First-principles data

Q: What does rev-vdW-DF2 give for ZrCl$_4$ adsorbed on bare θ-TaN(0001), ending in Ta (coverage 1.12 per nm², reacted: split into ZrCl2 (on Ta) and 2 × Cl (on Ta), 2 Zr-Cl bonds opened) (remark: the same calculation in r2SCAN+rVV10 missed its lab check; the surface is metastable, as it has a lower form; other products may be lower)?
A: The reactive adsorption energy from the gas (negative if exothermic) is -4.21 eV.

Q: What does vdW-DF2 give for C2H5SH adsorbed on bare Ta(110) (coverage 0.81 per nm², reacted: split into C2H5S (on Ta) and H (on Ta), 1 S-H bond opened) (remark: the same calculation in r2SCAN+rVV10 missed its lab check; other products may be lower)?
A: The reactive adsorption energy from the gas (negative if exothermic) is -3.29 eV.

Task: estimate the RPBE-D3//r2SCAN+rVV10 result for adsorbed CF$_2$ on the hydroxylated ($\bar{1}$11) surface of monoclinic HfO$_2$, with 2.3 terminal and 2.3 bridging OH groups per nm² (coverage 0.76 per nm², reacted: split into CHF (with H from the surface, on O) and F (on Hf), 1 C-F bond opened) (remark: not checked against measurements; other products may be lower).
Answer: reactive adsorption energy from the gas (negative if exothermic) -2.51 eV

Task: estimate the HSE06-D3//r2SCAN+rVV10 result for HfCl$_4$ precursor or reactant on an unpassivated β-Si$_3$N$_4$(10$\bar{1}$0) surface (coverage 0.76 per nm², reacted: split into HfCl2 (on N and Si) and 2 × Cl (on Si), 2 Hf-Cl bonds opened) (remark: not checked against measurements; other products may be lower).
Answer: reactive adsorption energy from the gas (negative if exothermic) -6.74 eV

Task: estimate the RPBE-D3//r2SCAN+rVV10 result for the SiH$_2$Cl$_2$/wurtzite ZnO(10$\bar{1}$0) adsorption system, fluorinated surface with 11.9 fluorine atoms/nm² (coverage 0.75 per nm², reacted: split into SiH2FCl (with F from the surface, unbound) and Cl (on Zn), 1 Si-Cl bond opened) (remark: not checked against measurements; the surface is metastable, as it has a lower form; other products may be lower).
Answer: reactive adsorption energy from the gas (negative if exothermic) -1.15 eV

Q: What does rev-vdW-DF2//r2SCAN+rVV10 give for H$_2$S on clean MgO(100) (coverage 0.71 per nm², reacted: split into SH (on Mg) and H (on O), 1 S-H bond opened) (remark: not checked against measurements; other products may be lower)?
A: The reactive adsorption energy from the gas (negative if exothermic) is -0.46 eV.

Q: What does rev-vdW-DF2//r2SCAN+rVV10 give for adsorption structure of SiH$_3$Cl on bare, non-hydroxylated α-Al$_2$O$_3$(0001) (coverage 0.73 per nm², reacted: split into SiH3 (on O) and Cl (on Al), 1 Si-Cl bond opened) (remark: not checked against measurements; other products may be lower)?
A: The reactive adsorption energy from the gas (negative if exothermic) is -1.82 eV.

Q: What does RPBE-D3//r2SCAN+rVV10 give for GaMe3 adsorbed on bare amorphous InGaZnO4 (coverage 0.86 per nm², reacted: split into GaC2H6 (on O) and CH3 (on Ga), 1 Ga-C bond opened) (remark: not checked against measurements; one small patch, and a learned potential made the glass; other products may be lower)?
A: The reactive adsorption energy from the gas (negative if exothermic) is -2.25 eV.

Task: estimate the RPBE-D3//r2SCAN+rVV10 result for hexafluorobutadiene adsorbed on bare AlN(10-10) (coverage 1.08 per nm², reacted: split into 3 × F (on Al) and C4F3 (on Al and N), 3 C-F bonds opened) (remark: not checked against measurements; other products may be lower).
Answer: reactive adsorption energy from the gas (negative if exothermic) -8.93 eV

Task: estimate the HSE06-D3//r2SCAN+rVV10 result for CF2 adsorbed on GaN(0001), with NH2 on three in four of the top Ga atoms and NH3 on the rest (coverage 0.95 per nm², reacted: CHF2 (with H from the surface, on N)) (remark: not checked against measurements; the slab has an unscreened polarization field; other products may be lower).
Answer: reactive adsorption energy from the gas (negative if exothermic) -2.72 eV

Q: What does ωB97M-V//r2SCAN+rVV10 give for benzaldehyde adsorbed on amorphous SiO2 with 4.1 OH per nm² (coverage 0.69 per nm², reacted: its O on 1 Si, 1 of its C on 1 O, inserted into a surface bond, and in the surface 1 Si-O bond opened) (remark: the same calculation in r2SCAN+rVV10 missed its lab check; one small patch, and a learned potential made the glass; the surface is metastable, as it has a lower form; other products may be lower)?
A: The reactive adsorption energy from the gas (negative if exothermic) is -1.48 eV.

Task: estimate the rev-vdW-DF2 result for hexafluorobutadiene adsorbed on Ru(0001), with a full layer of H in fcc hollows (coverage 0.99 per nm², reacted: C4HF6 (with H from the surface, on Ru), 1 C-F bond opened and 1 C-F bond formed) (remark: not checked against measurements; other products may be lower).
Answer: reactive adsorption energy from the gas (negative if exothermic) -1.44 eV

Task: estimate the rev-vdW-DF2//r2SCAN+rVV10 result for AlMe2(OiPr) adsorbed on Si(100)-(2×1), with one F on each dimer atom (coverage 0.85 per nm², reacted: AlC5H13OF (with F from the surface, on Si)) (remark: not checked against measurements; counts from the monomer, though the vapour can be largely dimers; other products may be lower).
Answer: reactive adsorption energy from the gas (negative if exothermic) -1.79 eV

Q: What does r2SCAN+rVV10 give for Cu(111) with adsorbed CCl$_4$ and no other surface species or termination layer (coverage 1.14 per nm², reacted: split into CCl2 (on Cu) and 2 × Cl (on Cu), 2 C-Cl bonds opened) (remark: this method missed its lab check; other products may be lower)?
A: The reactive adsorption energy from the gas (negative if exothermic) is -1.85 eV.

Task: estimate the vdW-DF2 result for EtSH adsorbed on Mo(110), with half a layer of O in threefold hollows (2×1) (coverage 0.89 per nm², reacted: split into C2H5S (on Mo) and H (on Mo), 1 S-H bond opened) (remark: not checked against measurements; other products may be lower).
Answer: reactive adsorption energy from the gas (negative if exothermic) -1.42 eV

Q: What does r2SCAN+rVV10 give for CF$_3$ on clean RuAl(110) (coverage 1.00 per nm², reacted: split into CF (on Ru) and 2 × F (on Al and Ru), 2 C-F bonds opened) (remark: this method missed its lab check; other products may be lower)?
A: The reactive adsorption energy from the gas (negative if exothermic) is -4.24 eV.

Q: What does rev-vdW-DF2 give for dimethylaminosilane (DMAS) adsorbed on a bare Pt(111) slab (coverage 0.94 per nm², reacted: split into SiC2H6N (on Pt) and 3 × H (on Pt), 3 Si-H bonds opened) (remark: the same calculation in r2SCAN+rVV10 missed its lab check)?
A: The reactive adsorption energy from the gas (negative if exothermic) is -4.00 eV.

Q: What does vdW-DF2 give for ZrCl$_4$ on O-terminated TiN(111), with a full O layer occupying the next N layer's sites (coverage 1.08 per nm², reacted: split into ZrCl3 (on O) and Cl (on Ti), 1 Zr-Cl bond opened) (remark: not checked against measurements; an idealized termination; other products may be lower)?
A: The reactive adsorption energy from the gas (negative if exothermic) is -1.87 eV.

Task: estimate the r2SCAN+rVV10 result for SiHMe3 adsorbed on bare C54-TiSi2(001) (coverage 0.64 per nm², reacted: split into SiC3H9 (on Si and Ti) and H (on Si and Ti), 1 Si-H bond opened) (remark: not checked against measurements; the thin slab distorts; the surface is metastable, as it has a lower form; other products may be lower).
Answer: reactive adsorption energy from the gas (negative if exothermic) -0.99 eV

Q: What does RPBE-D3//r2SCAN+rVV10 give for BCl$_3$ adsorbed on the clean p(2×2) Si$_{0.5}$Ge$_{0.5}$(100) surface with buckled dimers (coverage 0.82 per nm², reacted: split into BCl2 (on Ge) and Cl (on Si), 1 B-Cl bond opened) (remark: the same calculation in r2SCAN+rVV10 missed its lab check; one random arrangement of the alloy; other products may be lower)?
A: The reactive adsorption energy from the gas (negative if exothermic) is -1.59 eV.

Task: estimate the rev-vdW-DF2 result for Sn(NMe2)4 adsorbed on bare NiSi(010), in the setting Pnma, whose b is the shortest axis (coverage 0.44 per nm², reacted: split into SnC6H18N3 (on Ni and Si) and C2H6N (on Si), 1 Sn-N bond opened) (remark: not checked against measurements; the thin slab distorts; the surface is metastable, as it has a lower form; other products may be lower).
Answer: reactive adsorption energy from the gas (negative if exothermic) -5.20 eV

Task: estimate the HSE06-D3//r2SCAN+rVV10 result for SiI$_4$ on the bare p(2×2)-reconstructed Ge(100) surface with buckled dimers (coverage 0.78 per nm², reacted: split into SiI2 (on Ge) and 2 × I (on Ge), 2 I-Si bonds opened) (remark: the same calculation in r2SCAN+rVV10 missed its lab check; other products may be lower).
Answer: reactive adsorption energy from the gas (negative if exothermic) -3.45 eV

Task: estimate the rev-vdW-DF2//r2SCAN+rVV10 result for SiCl$_4$ on the bare (111) surface of bixbyite Y$_2$O$_3$ (coverage 0.52 per nm², reacted: split into SiCl3 (on O) and Cl (on Y), 1 Si-Cl bond opened) (remark: not checked against measurements; other products may be lower).
Answer: reactive adsorption energy from the gas (negative if exothermic) -3.67 eV

Q: What does RPBE-D3//r2SCAN+rVV10 give for GaMe3 adsorbed on fluorinated rutile SnO2(110), with 4.7 terminal F and 4.7 bridging F per nm² (coverage 0.78 per nm², reacted: split into GaCH3 (on F and O) and C2H6 (unbound), 2 Ga-C bonds opened and 1 C-C bond formed) (remark: not checked against measurements; electrons probably enter the slab's conduction band, so it's sensitive to the cell and method; depends on the slab's thickness; other products may be lower)?
A: The reactive adsorption energy from the gas (negative if exothermic) is -2.85 eV.

Q: What does ωB97M-V//r2SCAN+rVV10 give for AlCl3 adsorbed on the hydroxylated bixbyite In2O3 (111) surface (3.4 bridging OH nm⁻²) (coverage 0.56 per nm², reacted: split into AlCl2 (on O) and Cl (on In), 1 Al-Cl bond opened) (remark: not checked against measurements; counts from the monomer, though the vapour can be largely dimers; other products may be lower)?
A: The reactive adsorption energy from the gas (negative if exothermic) is -3.81 eV.

Q: What does ωB97M-V//r2SCAN+rVV10 give for AlMe3 adsorbed on bare β-Ga2O3(010) (coverage 0.73 per nm², reacted: split into AlC2H6 (on Ga and O) and CH3 (on Ga), 1 Al-C bond opened) (remark: not checked against measurements; counts from the monomer, though the vapour can be largely dimers; the surface is metastable, as it has a lower form; other products may be lower)?
A: The reactive adsorption energy from the gas (negative if exothermic) is -4.86 eV.

Q: What does rev-vdW-DF2//r2SCAN+rVV10 give for adsorption structure of SOCl$_2$ on bare, non-hydroxylated m-ZrO$_2$($\bar{1}$11) (coverage 0.75 per nm², reacted: split into SOCl (on O and Zr) and Cl (on Zr), 1 S-Cl bond opened) (remark: not checked against measurements; other products may be lower)?
A: The reactive adsorption energy from the gas (negative if exothermic) is -2.72 eV.

Q: What does RPBE give for Co(0001) with adsorbed O$_2$ and no other surface species or termination layer (coverage 1.19 per nm², reacted: split into 2 × O (on Co), 1 O-O bond opened) (remark: the same calculation in r2SCAN+rVV10 missed its lab check; other products may be lower)?
A: The reactive adsorption energy from the gas (negative if exothermic) is -4.57 eV.